DFT results

Formula; Case; Method; Remark; Quadrupole coupling C_Q of ⁶⁷Zn [MHz]
amorphous Ga-Zn oxide (Ga:Zn = 1:2); "Zn atom (bonded to 4 O; 4.00 Å from the defect) at an O vacancy holding one H (charge -1; as H on metal; the missing O was bonded to 1 Ga and 2 Zn; nearest metals Zn at 1.4 Å, Ga at 1.6 Å, Zn at 2.3 Å, Zn at 3.2 Å and Zn at 3.3 Å)"; HSE06 on r2SCAN geometries; "such values missed their lab check; a learned potential made the glass; metals trap two of the electrons, and in HSE06 such forms are almost never as stable as charge +1"; 18.8